Task: estimate the DFT (r2SCAN) result for Ni4GeAs3 (P63/mmc).
Answer: theoretical density 7.91 g cm⁻³, formation energy with respect to competing phases 7 meV per atom, energy of cohesion 4.16 eV atom⁻¹ and density of states at the Fermi energy 0.45 per eV per atom

Task: estimate the DFT (r2SCAN) result for Ir8Zn4GaSi3 (P1).
Answer: theoretical density 15.26 g cm⁻³, formation energy with respect to competing phases 31 meV per atom, energy of cohesion 5.46 eV atom⁻¹ and density of states at the Fermi energy 0.16 per eV per atom

Q: What does DFT (r2SCAN) give for KB4CN3 (P-6m2)?
A: The theoretical density is 1.76 g cm⁻³, the formation energy with respect to competing phases is 28 meV per atom and the energy of cohesion is 6.28 eV atom⁻¹.

Task: estimate the r2SCAN+rVV10 result for ReO2(AsO4) (P-1).
Answer: theoretical density 5.88 g cm⁻³, formation energy with respect to competing phases 17 meV per atom and energy of cohesion 4.98 eV atom⁻¹

Task: estimate the DFT (r2SCAN) result for Mg4Ti3N4 (P-3m1).
Answer: theoretical density 3.52 g cm⁻³, formation energy with respect to competing phases 55 meV per atom, energy of cohesion 4.87 eV atom⁻¹ and density of states at the Fermi energy 0.35 per eV per atom

Task: estimate the DFT (r2SCAN) result for Ti2IrTl (I4/mmm).
Answer: theoretical density 11.37 g cm⁻³, formation energy with respect to competing phases 126 meV per atom, energy of cohesion 5.10 eV atom⁻¹ and density of states at the Fermi energy 0.64 per eV per atom

Task: estimate the DFT (r2SCAN) result for Mn8Pt7Si (I4/mmm).
Answer: theoretical density 13.11 g cm⁻³, formation energy with respect to competing phases 43 meV per atom, energy of cohesion 5.06 eV atom⁻¹ and density of states at the Fermi energy 0.39 per eV per atom

Task: estimate the r2SCAN+rVV10 result for CsLiPt8Cd2In13 (P4/nmm).
Answer: theoretical density 10.37 g cm⁻³, formation energy with respect to competing phases 14 meV per atom, energy of cohesion 4.07 eV atom⁻¹ and density of states at the Fermi energy 0.35 per eV per atom